{"formula": "B2 RuAl", "sg": "Pm-3m", "case": "manganese-for-aluminum substitution, substituted fraction x = 1/16", "xc": "TM", "DOS near EF (about ±0.4 eV) [states/eV per atom]": 0.755, "spin polarisation near the Fermi level [%]": 3.09, "highest spin moment of any atom [Bohr magnetons]": 2.457}
{"formula": "BaLaTi2O6", "sg": "P4/mmm", "xc": "HSE06", "DOS near EF (about ±0.4 eV) [states/eV per atom]": 0.222}